Simulation summary

clean Ru(0001), C atom (in C9H15Pt; bonded to H, 2 C and Pt, and to Ru of the surface; C-C 1.46 to 1.48 Å, C-Pt 2.41 Å, C-surface Ru 2.32 Å; one of 2 alike) of the adsorbed product of the step Pt(MeCp)Me3 → C9H15Pt* + H* (Pt(MeCp)Me3 dissociates at a C-H bond of the ring's methyl), coverage 0.99 × 10¹⁴ cm⁻²; r²SCAN ΔSCF on r²SCAN+rVV10 geometries (remark: not checked against measurements; the product may have lower forms); core-level C 1s binding-energy shift (relative to C bonded to H, 2 C and Pt in gaseous Pt(MeCp)Me3, C-C 1.43 Å, C-Pt 2.33 Å, after adding the adsorbate-free surface's work function): 0.05 eV; initial-state part of the C 1s shift (relative to C bonded to H, 2 C and Pt in gaseous Pt(MeCp)Me3, C-C 1.43 Å, C-Pt 2.33 Å, after adding the adsorbate-free surface's work function): 2.43 eV; final-state (screening) part of the C 1s shift (relative to C bonded to H, 2 C and Pt in gaseous Pt(MeCp)Me3, C-C 1.43 Å, C-Pt 2.33 Å, after adding the adsorbate-free surface's work function): -2.38 eV
clean Mo(110), C atom (bonded to 3 H and C; one of 8 alike) of intact adsorbed Hf(OiPr)4, coverage 0.65 × 10¹⁴ cm⁻²; RPBE ΔSCF on r²SCAN+rVV10 geometries (remark: not checked against measurements); core-level C 1s binding-energy shift (relative to C bonded to 3 H and C in gaseous Hf(OiPr)4, after adding the adsorbate-free surface's work function): -0.79 eV
SiO2 on the (0001) and (000-1) surfaces of 4H-SiC, C atom (bonded to 3 Si at 1.79 to 1.80 Å; 2.0 Å from the defect's centre; 5.9 Å into the 4H-SiC from the interface at the C face (000-1) of 4H-SiC) at a Si vacancy (charge -2; spin moment 2 μB; 3.8 Å into the 4H-SiC from the interface at the C face (000-1) of 4H-SiC) in a stack; HSE06 ΔSCF (remark: atoms' shifts narrowly missed their lab check; one small model of the interface; the mean of any spin-split line); shift in the carbon 1s core-electron binding energy from its mean inside the pristine 4H-SiC: -2.61 eV
bare β-Si3N4(0001), C atom (bonded to H, N and 2 C; one of 2 alike) of intact adsorbed SiH3(NiPr2), coverage 0.67 per nm²; r²SCAN ΔSCF on r²SCAN+rVV10 geometries (remark: not checked against measurements; the surface is metastable, as it has a lower form; at best metastable, as a reacted form is lower); core-level C 1s binding-energy shift (relative to C bonded to H, N and 2 C in gaseous SiH3(NiPr2)): 0.87 eV; initial-state part of the C 1s shift (relative to C bonded to H, N and 2 C in gaseous SiH3(NiPr2)): 2.06 eV; final-state (screening) part of the C 1s shift (relative to C bonded to H, N and 2 C in gaseous SiH3(NiPr2)): -1.19 eV
amorphous SiO2 surface with Si-CH3 species at an areal density of 4.1 nm⁻², C atom (in a molecule with no bond to the surface; bonded to O and 2 C; one of 2 alike) of intact adsorbed hexafluoroacetylacetone (enol), coverage 0.69 × 10¹⁴ cm⁻²; HSE06 ΔSCF on r²SCAN+rVV10 geometries (remark: not checked against measurements; one small patch, and a learned potential made the glass; at best metastable, as a reacted form is lower); core-level C 1s binding-energy shift (relative to C bonded to O and 2 C in gaseous Hhfac, a mean over 2 such atoms): -1.25 eV
clean Pd(111), C atom (bonded to 3 H and C) of intact adsorbed EtOH, coverage 0.95 × 10¹⁴ cm⁻²; RPBE ΔSCF on r²SCAN+rVV10 geometries (remark: not checked against measurements); core-level C 1s binding-energy shift (relative to C bonded to 3 H and C in gaseous EtOH, after adding the adsorbate-free surface's work function): -1.34 eV
Al2O3 (amorphous, 7.2 surface OH per nm²), C atom (in a molecule with no bond to the surface; bonded to 2 H, N and C; one of 2 alike) of intact adsorbed SiMe3(NEt2), coverage 0.90 × 10¹⁴ cm⁻²; r²SCAN ΔSCF on r²SCAN+rVV10 geometries (remark: not checked against measurements; one small patch, and a learned potential made the glass; the surface is metastable, as it has a lower form); core-level C 1s binding-energy shift (relative to C bonded to 2 H, N and C in gaseous SiMe3(NEt2)): -0.40 eV; initial-state part of the C 1s shift (relative to C bonded to 2 H, N and C in gaseous SiMe3(NEt2)): 0.50 eV; final-state (screening) part of the C 1s shift (relative to C bonded to 2 H, N and C in gaseous SiMe3(NEt2)): -0.90 eV
bare Si0.5Ge0.5(100), with buckled dimers (p(2×2)), C atom (bonded to 2 F and C, and to Si of the surface) of intact adsorbed hexafluorobutadiene, coverage 0.82 per nm²; PBEsol ΔSCF on r²SCAN+rVV10 geometries (remark: not checked against measurements; one random arrangement of the alloy); C 1s core-electron binding energy shift (ΔCEBE) relative to C bound to 2 F and C in an isolated C4F6 molecule: -2.55 eV
bare W(110), C atom (bonded to 3 H and Al) of intact adsorbed AlMe2Cl, coverage 0.88 per nm²; PBEsol ΔSCF on r²SCAN+rVV10 geometries (remark: not checked against measurements; at best metastable, as a reacted form is lower); C 1s CLS (reference: C bonded to 3 H and Al in AlMe2Cl gas, WF of the adsorbate-free surface added): -1.86 eV
F-terminated Si(100)-(2×1) (one F per dimer atom), C atom (in C4F5; bonded to 2 C and F) of reacted hexafluorobutadiene (split into C4F5 (on Si) and F (on Si)), coverage 0.85 × 10¹⁴ cm⁻²; PBEsol ΔSCF on r²SCAN+rVV10 geometries (remark: not checked against measurements; other products may be lower); carbon 1s core-level binding-energy shift relative to carbon bonded to 2 carbon and F in gaseous C4F6: -1.01 eV
amorphous HfO2 with 6.7 OH per nm², C atom (in C4H10AlO; bonded to 3 H and Al) of the adsorbed product of the step O-H* + AlMe2(OiPr) → O-AlMe(OiPr)* + CH4, coverage 0.84 per nm²; r²SCAN ΔSCF on r²SCAN+rVV10 geometries (remark: not checked against measurements; one small patch, and a learned potential made the glass; the product may have lower forms); C 1s BE shift from the gas-phase DMAI value for C with bonds to 3 H and Al: -1.40 eV; initial-state part of the C 1s shift (relative to C bonded to 3 H and Al in gaseous AlMe2(OiPr)): -0.49 eV; C 1s CLS, final-state part, vs. C bonded to 3 H and Al in AlMe2(OiPr)(g): -0.91 eV
Ir(111), with a quarter layer of O in fcc hollows (2×2), C atom (bonded to 2 H and O, and to Ir of the surface) of intact adsorbed HCHO, coverage 0.98 per nm²; r²SCAN ΔSCF on r²SCAN+rVV10 geometries (remark: not checked against measurements; at best metastable, as a reacted form is lower); ΔBE(C 1s) vs. C bonded to 2 H and O in HCHO(g) (adsorbate-free surface work function added): -4.68 eV; initial-state part of the C 1s shift (relative to C bonded to 2 H and O in gaseous HCHO, after adding the adsorbate-free surface's work function): -0.23 eV; final-state (screening) part of the C 1s shift (relative to C bonded to 2 H and O in gaseous HCHO, after adding the adsorbate-free surface's work function): -4.45 eV
bare monoclinic ZrO2(-111), C atom (bonded to 2 H, C and Ga, and to Zr of the surface) of intact adsorbed GaEt3, coverage 0.75 per nm²; HSE06 ΔSCF on r²SCAN+rVV10 geometries (remark: not checked against measurements); core-level C 1s binding-energy shift relative to C bonded to 2 H, C and Ga in gaseous GaEt3: -0.89 eV
Ta2O5 (amorphous, 4.7 surface OH per nm²), C atom (in C8H20N2OTa; bonded to 3 H and C; C-C 1.53 Å; one of 4 alike) of the adsorbed product of the step O-Ta(NtBu)(NEt2)2* + H2O → O-Ta(NtBu)(NEt2)(OH)* + HNEt2 (earlier: Ta(NtBu)(NEt2)3 binds at O-H and loses NEt2 as HNEt2), coverage 0.79 × 10¹⁴ cm⁻²; HSE06 ΔSCF on r²SCAN+rVV10 geometries (remark: not checked against measurements; one small patch, and a learned potential made the glass; the surface is metastable, as it has a lower form; the product may have lower forms); core-level C 1s binding-energy shift (relative to C bonded to 3 H and C in gaseous Ta(NtBu)(NEt2)3, C-C 1.53 Å): -0.77 eV
bare Cu2O (111) substrate, C atom (bonded to 3 H and Si; one of 2 alike) of intact adsorbed SiMe2(NMe2)2, coverage 0.81 × 10¹⁴ cm⁻²; HSE06 ΔSCF on r²SCAN+rVV10 geometries (remark: not checked against measurements; another termination may be more stable; the surface is metastable, as it has a lower form); C 1s BE shift referenced to C attached to 3 H and one Si in BDMADMS vapor: 0.16 eV
zinc-blende ZnS(110) surface with one H2S for every top-layer Zn, a third of them dissociated into SH and H, C atom (in C2H5Zn; bonded to 2 H, C and Zn) of the adsorbed product of the step S-H* + ZnEt2 → S-ZnEt* + C2H6, coverage 0.82 × 10¹⁴ cm⁻²; HSE06 ΔSCF on r²SCAN+rVV10 geometries (remark: not checked against measurements; the surface is metastable, as it has a lower form; the product may have lower forms); core-level C 1s binding-energy shift relative to C bonded to 2 H, C and Zn in gaseous ZnEt2: -2.03 eV
clean Pt(111), C atom (in C2H5; bonded to 3 H and C; one of 2 alike) of the adsorbed product of the step ZnEt* → Zn* + Et* (earlier: ZnEt2 dissociates at its bond to Et), coverage 0.94 × 10¹⁴ cm⁻²; RPBE ΔSCF on r²SCAN+rVV10 geometries (remark: not checked against measurements; the program warned about the relaxation's electronic state; the product may have lower forms); ΔBE (C 1s, adsorbate-free surface WF added) vs. C bonded to 3 H and C in DEZn gas: -1.06 eV
bare AlN(10-10), C atom (bonded to O and Mo, and to N of the surface; C-O 1.29 Å, C-Mo 2.20 Å, C-surface N 1.44 Å) of intact adsorbed Mo(CO)6, coverage 1.08 per nm²; PBEsol ΔSCF on r²SCAN+rVV10 geometries (remark: not checked against measurements; a bond of the surface opens; less sure, as electrons probably drifted into a level that the hole pulls down); C 1s CLS relative to the C bonded to O and Mo in gas-phase molybdenum hexacarbonyl: -2.15 eV
4H-silicon carbide, O_i–Ti_Si, 4H polytype, charge 0, on the C site with 4 Si at 1.88 to 1.90 Å and the Si site with 4 C at 1.88 to 1.89 Å, atom: C with 1 O at 1.41 Å, 2 Si at 1.81 Å and 1 Ti at 2.04 Å, 1.4 Å from the defect; r²SCAN ΔSCF (remark: such values missed their lab check); C 1s BE shift referenced to the same crystallographic site in the pristine host: 0.67 eV; ΔEB(C 1s) relative to the perfect-crystal C site average: 0.65 eV; C 1s initial-state CLS vs. the equivalent site in defect-free bulk: 0.63 eV; ΔEB(C 1s) due to final-state effects (vs. the same site in the pristine host): 0.04 eV
bare In0.5Ga0.5As(110), C atom (bonded to H and 2 C) of intact adsorbed hexafluoroacetylacetone (enol), coverage 0.69 per nm²; PBEsol ΔSCF on r²SCAN+rVV10 geometries (remark: not checked against measurements; the alloy is an ordered stand-in); C 1s core-level shift relative to C bonded to H and 2 C in gas-phase Hhfac: -2.63 eV
clean Ta(110), C atom (in C2H2; bonded to H and C, and to 3 Ta of the surface; one of 2 alike) of reacted C2H4 (split into C2H2 (on Ta) and 2 × H (on Ta)), coverage 0.81 × 10¹⁴ cm⁻²; PBEsol ΔSCF on r²SCAN+rVV10 geometries (remark: not checked against measurements; other products may be lower); C 1s CLS (reference: C bonded to 2 H and C in C2H4 gas, adsorbate-free surface WF added): -2.40 eV
hydroxylated anatase TiO2 (001) facet with 4.7 singly coordinated OH groups per nm², C atom (bonded to 2 H and 2 C; one of 2 alike) of intact adsorbed trimethyl(pyrrolidino)silane, coverage 0.78 × 10¹⁴ cm⁻²; HSE06 ΔSCF on r²SCAN+rVV10 geometries (remark: not checked against measurements; the real surface's full reconstruction is left out; at best metastable, as a reacted form is lower); core-level C 1s binding-energy shift (relative to C bonded to 2 H and 2 C in gaseous SiMe3(NC4H8)): -0.32 eV
hydroxylated w-ZnO(10-10), 3.0 OH_t + 3.0 OH_b + 3.0 H2O per nm², C atom (in C6H18HfN3; bonded to 3 H and N; one of 6 alike) of the adsorbed product of the step O-H* + Hf(NMe2)4 → O-Hf(NMe2)3* + HNMe2, coverage 0.75 × 10¹⁴ cm⁻²; PBEsol ΔSCF on r²SCAN+rVV10 geometries (remark: not checked against measurements; the product may have lower forms); C 1s core-level shift (CLS) vs. C bonded to 3 H and N in gas-phase TDMAH, averaged over 8 such atoms: -1.05 eV
clean (010)-oriented NiSi surface (Pnma convention, b shorter than a and c), C atom (bonded to H, C and Co, and to Si of the surface) of intact adsorbed dicobalt hexacarbonyl tert-butylacetylene, coverage 0.44 × 10¹⁴ cm⁻²; r²SCAN ΔSCF on r²SCAN+rVV10 geometries (remark: not checked against measurements; the thin slab distorts; the surface is metastable, as it has a lower form; partly dissociated, with a bond stretched by over 18%; a bond of the surface opens); core-level C 1s binding-energy shift (relative to C bonded to H, C and 2 Co in gaseous CCTBA, after adding the adsorbate-free surface's work function): -2.56 eV; initial-state part of the C 1s shift (relative to C bonded to H, C and 2 Co in gaseous CCTBA, after adding the adsorbate-free surface's work function): -0.67 eV; final-state (screening) part of the C 1s shift (relative to C bonded to H, C and 2 Co in gaseous CCTBA, after adding the adsorbate-free surface's work function): -1.89 eV